| Formula | Space group | Case | Functional | Remark | Result |
|---|---|---|---|---|---|
| reaction of adsorbed BF with adsorbed H to form adsorbed HF and adsorbed B on platinum (111) | - | - | rev-vdW-DF2 | the saddle is only one stage's, and another may be higher; DFT didn't follow the whole path | B-F separation at the saddle point for the dissociating bond 1.64 Å; TS F···H distance (bond formation) 1.04 Å; abs(ν_imag) at the TS, rigid slab 182 cm^-1; net adsorbate charge at the transition state from Bader analysis 0.82 e; E_ZPE(TS) − E_ZPE(IS) 0.02 eV |
| substitutional Cl on the O site in amorphous Ga-Zn-O (Ga:Zn = 1:1) | - | - | HSE06 | a learned potential made the glass; not checked against measurements; a lower hop is often missed; one hop doesn't show how mobile it is | standard deviation across sites of the lowest single-hop activation energy of Cl, charge +1 0.57 eV |
| amorphous In-Ga-Zn oxide (In:Ga:Zn = 3:1:1) | - | In atom (bonded to 6 O; 2.69 Å from the defect) at interstitial H (charge -1; as a hydroxyl; nearest metals Zn at 2.3 Å, In at 2.5 Å, Zn at 2.5 Å, In at 2.7 Å and In at 3.0 Å) | r2SCAN | such values missed their lab check, which had only other elements; a learned potential made the glass; metals trap two of the electrons, and in HSE06 such forms are almost never as stable as charge +1 | quadrupole coupling constant C_Q of ¹¹⁵In -155 MHz; quadrupole asymmetry parameter η 0.53 |
| amorphous oxide of In and Zn in the atomic ratio 1:3 | - | O atom (neighbours Zn at 1.99 Å (which has 4 O), Zn at 2.00 Å (4 O), Zn at 2.06 Å (4 O), In at 2.20 Å (4 O); 2.74 Å from the defect) at an O vacancy (charge +2; the missing O was bonded to 1 In and 3 Zn; nearest metals Zn at 2.3 Å, Zn at 2.3 Å, Zn at 2.5 Å, In at 2.5 Å and Zn at 3.1 Å), broadened by 1 eV, energy scale aligned to the experimental peak of ZnO | LAK with a full core hole on r2SCAN geometries | not checked against measurements; a learned potential made the glass; includes a lasting rearrangement of the glass | σ_peak (O K-edge absorption, 1st of 3 peaks) 1.05 Mb; X-ray absorption cross-section σ at the 2nd of 3 O K-edge peaks 0.72 Mb; σ_peak (O K-edge XAS, peak 3 of 3) 0.59 Mb |
| α-AlF₃(011̄2) at the hexacoordinated surface site | - | reaction Al* + 3 F* + DME(g) → Al vacancy + AlF3(DME)(g) (DME = 1,2-dimethoxyethane) at a top Al atom (originally bonded to 6 F), 1.92 nm² slab cell | rev-vdW-DF2//r2SCAN+rVV10 | not checked against measurements | overall energy of reaction per atom etched 3.33 eV |
| reaction Zr(CH₃)₂* + H* → Zr(CH₃)* + CH₄* on Si-terminated ZrSi₂(021) (axes c < a < b) | - | - | optB88-vdW//rev-vdW-DF2 | the same calculation in rev-vdW-DF2 missed its lab check; the saddle is only one stage's, and another may be higher; DFT didn't follow the whole path | barrier height from the separately adsorbed reactants 1.11 eV |
| F diffusion along the coincidence interface of Ir(111) with Ti-terminated TiN(111) | - | matched at 16:13 surface cells, rotated by 13.9°, TiN strained by 0.8% and 0.8% | PBEsol | the same calculation in r2SCAN missed its lab check; an idealized interface; metastable, as the host can rebuild around the defect | segregation energy relative to the most stable site in bulk Ir (negative = favourable) -2.96 eV |
| a free-standing (111) film of 5 cation layers cut from polar orthorhombic (Pca21) HfO2 | - | polar axis c, with 3 HCl taken up on each face per 45 Å² cell | r2SCAN+rVV10 | not checked against measurements | expansion (+) or contraction (−) of the 1–2 cation layer spacing relative to bulk (numbering starts at the face the polarization points toward) -0.1 %; expansion (+) or contraction (−) of the 2–3 cation layer spacing relative to bulk (numbering starts at the face the polarization points toward) 0.9 % |
| amorphous oxide of Ga and Zn in the atomic ratio 1:5 | - | O atom (bonded to 1 Ga and 2 Zn at 1.81 to 1.93 Å), defect-free, melt-quenched sample 7 | r2SCAN | such values missed their lab check; a learned potential made the glass | oxygen-17 quadrupolar coupling C_Q 3.82 MHz; quadrupole asymmetry parameter η 0.66 |
| Al₃Sc | #221 | random distribution of Rh on the Al sublattice, concentration 4% on the aluminum sublattice, 2.9 per 100 sites overall | PBEsol | - | root mean square deviation (RMSD) of atomic positions from the lattice sites 0.06 Å; largest principal strain against the equal-volume perfect lattice in any cell, good to 2 points 0.4 % |
| AbC BcA parallel bilayer, CdI₂-type ZnBr₂ on PtSe₂ | - | site order bottom to top, uppercase = anion, coherently strained layers | optB86b-vdW | not checked against measurements; sensitive to the choice of valence shells | E_rel (reference: AbC AbC stacking) -0.98 meV per unit cell; perpendicular distance between facing atomic planes of neighbouring layers 3.165 Å |
| V_N near the Al₂O₃/Al₀.₂₅Ga₀.₇₅N(0001) interface | - | 0.9 Å into the Al0.25Ga0.75N from interface 2, the N face, (000-1), of Al0.25Ga0.75N against Al2O3, total charge +2, reaction: H in the N vacancy → the vacancy + H on a nearby anion | HSE06 | one path at one site in one model; not checked against measurements | ΔE‡ (forward) 1.95 eV |
| Mo(110)-(2×1)-O surface, 0.5 ML O in threefold hollows | - | band of the in-plane vibration of H bonded to three Mo (mixed with the up-and-down vibration of H bonded to three Mo; the higher in wavenumber of 2 such; one mode per cell) at the reacting site after the step H2S → SH* + H* (H2S dissociates at a bond to H), 1.1 nm² per periodic cell | r2SCAN+rVV10 | not checked against measurements; the product may have lower forms | IR intensity per cell from the dynamic dipole normal to the surface 0.8 km/mol |
| clean Cu₂O(111) | - | band of the antisymmetric Cu-O stretch of O bonded to three Cu and Hf (one mode per cell) at the reacting site after the step HfCl4 → HfCl3* + Cl*, 1.2 nm² per periodic cell | r2SCAN+rVV10 | not checked against measurements; another termination may be more stable; the product may have lower forms | IR intensity per cell from the dynamic dipole normal to the surface 0.1 km/mol |
| amorphous In-Ga-Zn-O (In:Ga:Zn = 1:2:1) | - | O atom (bonded to 2 Ga and 1 Zn; to 3 Ga and 1 Zn without the defect; 2.79 Å from the defect) at an O vacancy with one H 3.9 Å away (charge -1; as H on metal; the missing O was bonded to 1 In and 2 Ga; the metals nearest to the vacant site are In at 1.4 Å, Ga at 1.7 Å, Zn at 2.2 Å, Ga at 2.8 Å and Zn at 3.6 Å) | HSE06 on r2SCAN geometries | such values missed their lab check; a learned potential made the glass; metals trap two of the electrons, and in HSE06 such forms are almost never as stable as charge +1 | oxygen-17 quadrupolar coupling C_Q 4.72 MHz |
| reactant complex (RC) of the protolysis Ti(CH₃)Cl₃(g) + CH₃OH(g) → Ti(CH₃O)(CH₃)Cl₂(g) + HCl(g) | - | S = 0 | r2SCAN-D4//ωB97X-D3(BJ) | not checked against measurements | enthalpy at 298 K with respect to the infinitely separated reactants -43.2 kJ/mol |
| amorphous oxide of Ga and Zn in the atomic ratio 2:1 | - | O atom (bonded to 2 Ga and 1 Zn; 3.18 Å from the defect) at interstitial H (charge -1; as H on metal; nearest metals Zn at 1.7 Å, Ga at 1.7 Å, Ga at 2.8 Å, Ga at 3.0 Å and Ga at 3.4 Å) | r2SCAN | not checked against measurements; a learned potential made the glass; usually not the lowest form at this charge; without the cell's charged background, about 0.2 eV higher per unit of positive charge; with the core hole its sign may differ | initial-state ΔBE(O 1s) vs. the O mean in the defect-free film 0.12 eV; O 1s binding energy shift in the initial-state approximation, relative to the same atom without the defect -0.15 eV |
| one excess Zn atom in hydrogenated a-Si with 10% H | - | average of the lowest-energy sites of the cells | r2SCAN+rVV10 on r2SCAN geometries | not checked against measurements; a learned potential made the glass; charge or spin leaves the guest in some cells; a charge between them is left out, as it didn't stay on the guest | (2+/0) level relative to the valence band maximum 0.13 eV |
| α-cristobalite SiO2(101) with 4.9 single silanols per nm² | - | reaction O-Sb(OEt)2* + O → O-Sb(OEt)(OCHMe)* + OH (hydrogen abstraction by a radical; following O-H* + Sb(OEt)3 → O-Sb(OEt)2* + EtOH; the grafted Sb is bonded to one O of the surface), 1.63 nm² cell | rev-vdW-DF2//r2SCAN+rVV10 | not checked against measurements | net reaction energy including product desorption, from separated reactants to separated products -0.56 eV |
| the reaction IrO(EtCp)* → IrO* + (EtCp)* on Ir(100) | - | - | harmonic transition-state theory on rev-vdW-DF2 | this method missed its lab check on barriers | base-10 logarithm of the per-site reverse rate constant in s⁻¹ at 300 °C and unit coverages -2.5 |
| baddeleyite (O₂Zr) | - | Sc-for-Zr substitution, spin state with total moment 1 μB for defect charge 0 and 0 μB for defect charge -1 | DD-r2SCAN | the same atoms are lower as another defect; the host also self-traps holes; from an extrapolated curve; such barriers missed their lab check, and real ones can be far lower | classical hole capture barrier at charge -1 from the configuration coordinate diagram 0.00 eV; Marcus barrier for valence-band hole capture by the -1 charge state 0.01 eV |
| alpha-Ge | - | In at a substitutional site adjacent to S at a substitutional site, at the measured lattice, charge 0, spin 1/2, about C3v symmetry, nucleus: Ge with 4 Ge at 2.45 to 2.46 Å, 3.92 Å from the atom with the most spin, mean of 6 alike | DD-PBE0 on HSE06 geometries | the cell is far too small for this state; sensitive to the k-mesh | local spin population from Voronoi analysis 0.015 electrons |
| oxidative addition MoI₄(g) + H₂(g) → MoH₂I₄(g) | - | - | PBE0-D3(BJ)//ωB97X-D3(BJ) | the same calculation in ωB97M-V missed its lab check on activation energies; the saddle lies below the product | enthalpy of the singlet transition state relative to the separated reactants at 298 K 97.6 kJ/mol |
| Si₂W | #139 | at stoichiometry | PBEsol + transition-state theory with r2SCAN vibrations | the same calculation in r2SCAN missed its lab check on diffusion in compounds; may not be converged with the cell's size; a lower path may exist | Ea(Si, ⊥ c, 300 °C) for net transport, non-tracer 2.67 eV; log10[D_Si (cm² s⁻¹)] for net mass transport, not tracer diffusion, at 100 °C, ⊥ c -37.1; log10[D_Si (cm² s⁻¹)] for net mass transport, not tracer diffusion, at 300 °C, ⊥ c -24.6; log10[D_Si (cm² s⁻¹)] for net mass transport, not tracer diffusion, at 400 °C, ⊥ c -21.1 |